Compound & Symmetry & Case & Functional & Remark & Result \\
\hline
NaP15 & P-1 & Ge on P's site, site 2i at 0.34 0.69 0.93 & DD-RSH-CAM & - & transition level above valence band (+1/0) 0.53 eV; transition level below conduction band (+1/0) 1.66 eV; transition level above valence band (0/-1) 0.92 eV; transition level below conduction band (0/-1) 1.27 eV \\
Ruddlesden-Popper Zn2K3F7(100) surface & - & terminated by Zn2K3F7 over Zn2K3F7 & r2SCAN meta-GGA & - & surface energy 0.47 J/m² \\
IGZO & P2/m & fluorine–fluorine defect pair (F_i–F_i), long-range-ordered alloy & HSE06 hybrid DFT & - & transition level above valence band (0/-2) 1.95 eV; transition level below conduction band (0/-2) 1.03 eV \\
TmOsB4 (thulium osmium boride) & Pbam & (010) surface, terminated by 2 B over Tm & r2SCAN meta-GGA & - & surface energy 3.00 J/m² \\
Ge2SeS & Pmc21 & S on Ge's site, site 2b at 0.5 0.36 0.25, in the growth that favours it most & r²SCAN+rVV10 with HSE06 band edges & further charges may be stable & formation energy with Fermi level in mid gap 1.77 eV \\
ZnGe0.5Si0.5As2 & I-42d & disordered solid solution & r2SCAN meta-GGA & - & mean nearest neighbour distances (Ge–As) 2.44 Å; mean nearest neighbour distances (Si–As) 2.37 Å \\
SrAl2O4 & P63 & interstitial Sr, in the growth that favours it most & r²SCAN with HSE06 band edges & further charges may be stable & formation energy with Fermi level at valence band top (charge +2) -6.84 eV \\
HfSbSe4 & C2/m & - & r²SCAN+rVV10 & - & computed layer band gap 0.00 eV \\
magnesium germanium nitride & I-42d & substitutional aluminum on the germanium site (Al_Ge), Δμ from equilibrium with the host's decomposition products & r²SCAN with HSE06 band edges & further charges may be stable & formation energy with Fermi level at valence band top (charge +3) 2.80 eV; formation energy with Fermi level at valence band top (charge +2) 2.40 eV; formation energy with Fermi level at valence band top (charge 0) 1.97 eV; formation energy with Fermi level at valence band top (charge -1) 2.79 eV \\
HgCd3S4 & P-43m & Li on Cd's site, in the growth that favours it most & r²SCAN+rVV10 with HSE06 band edges & - & formation energy with Fermi level in mid gap 0.46 eV \\
NiCoCr4S8 (nickel cobalt chromium sulfide) & F-43m & (100) surface, terminated by Ni over Cr2S4, from the bulk band edges & r2SCAN meta-GGA & - & electron affinity 5.27 eV \\
wurtzite gallium nitride & P63mc & magnesium–carbon defect pair (Mg_Ga–C_Ga) & r2SCAN meta-GGA & - & transition level above valence band (+1/0) 0.41 eV \\
Sc2Mo3O12 & Pbcn & F on O's site, site 8d at 0.17 0.36 0.2, in the growth that favours it most & r²SCAN with HSE06 band edges & further charges may be stable & formation energy with Fermi level at valence band top (charge +1) -2.27 eV; formation energy with Fermi level at valence band top (charge 0) 1.81 eV \\
Fe2AlSi (iron aluminum silicide) & P4/mmm & neutral vacancy on the silicon sublattice (V_Si), silicon-rich environment & r2SCAN meta-GGA & - & change of net moment 5 μB \\
silver permanganate & P21/c & substitutional molybdenum on the manganese site (Mo_Mn) & r²SCAN with HSE06 band edges & - & unpaired electrons (charge 0) 1; unpaired electrons (charge -1) 0.00 \\
hafnium silicate & I41/amd & vacancy–titanium defect pair (V_Si–Ti_Hf) & r2SCAN meta-GGA & Ti_Hf–v_Si(-4) may not be converged; Ti_Hf–v_Si can rearrange into a lower defect; v_Si(-4) may not be converged; v_Si can rearrange into a lower defect & binding energy (positive if they attract) (Ti_Hf(0) + v_Si(-4) → Ti_Hf–v_Si(-4)) 1.11 eV \\
C14 HfAl2 & P63/mmc & (10-10) surface, ending in half a plane of Al over 2 Al and Hf2Al & r2SCAN meta-GGA & - & tensile surface stress averaged over directions 2.1 N/m \\
Pd3Bi2S2 (palladium bismuth sulfide) & C2/m & neutral vacancy on the sulfur sublattice (V_S), sulfur-rich environment & r2SCAN meta-GGA & - & unrelaxed formation energy 2.03 eV; change of net moment 0.0 μB \\
Na2Ba2UO2S4 & P-1 & O vacancy & r²SCAN with HSE06 band edges & further charges may be stable & transition level above valence band (+2/+1) 0.46 eV; transition level below conduction band (+2/+1) 2.09 eV; transition level above valence band (+1/0) 1.48 eV; transition level below conduction band (+1/0) 1.08 eV \\
boron nitride & F-43m & vacancy on the boron sublattice (V_B) & HSE06 hybrid DFT & v_B(-3) may not be converged & net spin moment (charge -3) 0 μB \\
W2Zn2SrBa3O12 & R3m & substitutional lanthanum on the strontium site (La_Sr) & HSE06 hybrid DFT & further charges may be stable & transition level above valence band (+1/0) 3.99 eV; transition level below conduction band (+1/0) 0.49 eV \\
Bi2O2Te0.125Se0.875 & I4/mmm & random alloy & HSE06 hybrid DFT & - & gaps to the conduction edge at other points (zone-boundary point k = (0.5, 0.5, 0)) 1.30 eV \\
CaVO2 (calcium vanadium oxide) & R-3m & (21-34) surface, terminated by CaVO2 over CaVO2 & r²SCAN+U & - & outer atoms move out from slab middle (O) -0.10 Å; outer atoms move out from slab middle (Ca) 0.05 Å; outer atoms move out from slab middle (V) -0.23 Å \\
Na2MgCl4 & Pbam & (111) surface, ending in 2 Cl over Na, from the bulk band edges & HSE06 hybrid DFT & - & ionization energy 8.07 eV \\
CoSO4 & Pnma & (100) surface, ending in half a plane of Co over 3 O, from the bulk band edges & HSE06 hybrid DFT & - & electron affinity 3.36 eV \\
Ba3TiS5 (barium titanium sulfide) & I4/mcm & neutral vacancy on the titanium sublattice (V_Ti), titanium-rich environment & r²SCAN+rVV10 & - & change of net moment 0.0 μB \\
BaHgSe2 (barium mercury selenide) & Pmc21 & selenium-on-mercury antisite defect (Se_Hg), 2b position, fractional coordinates 0.5, 0.35, 0.84 & r²SCAN+rVV10 with HSE06 band edges & further charges may be stable & transition level above valence band (+2/+1) 0.29 eV; transition level below conduction band (+2/+1) 1.28 eV; transition level above valence band (+1/0) 0.53 eV; transition level below conduction band (+1/0) 1.04 eV; transition level above valence band (0/-2) 1.10 eV; transition level below conduction band (0/-2) 0.47 eV \\
Ag2InGaTe4 & I-42m & (001) surface, ending in half a plane of Ag over 2 Te & r²SCAN+rVV10 & - & surface energy 0.35 J/m² \\
CdCsP3O9 & Pnma & substitutional carbon on the oxygen site (C_O), Wyck. 4c, x/a = 0.29, y/b = 0.25, z/c = 0.32 & r²SCAN with HSE06 band edges & - & zero phonon line (electron capture at charge 0) 3.54 eV; relaxation energy (electron capture at charge 0) 1.05 eV; mean phonon energy (electron capture at charge 0) 81 meV; classical barrier to nonradiative capture (electron capture at charge 0) 1.48 eV; emission peak if radiative (electron capture at charge 0) 2.49 eV; emission width at 300 K (electron capture at charge 0) 0.72 eV \\
SrMgCoF6 (strontium magnesium cobalt fluoride) & P-31c & (10-10) surface, terminated by a half-occupied layer of Sr2F4 over MgCo & r²SCAN+U & - & filled surface states above valence top 0.14 eV; tensile surface stress averaged over directions -0.1 N/m \\
YWN3 & C2/c & interstitial N & r²SCAN with HSE06 band edges & further charges may be stable & transition level above valence band (+3/+1) 0.95 eV; transition level below conduction band (+3/+1) 2.42 eV; transition level above valence band (+1/0) 1.43 eV; transition level below conduction band (+1/0) 1.95 eV; transition level above valence band (0/-1) 1.82 eV; transition level below conduction band (0/-1) 1.56 eV \\
intermetallic Hf5AlSn2(100) surface & I4/mcm & terminated by Hf over Sn & r2SCAN meta-GGA & - & tensile surface stress averaged over directions 1.7 N/m \\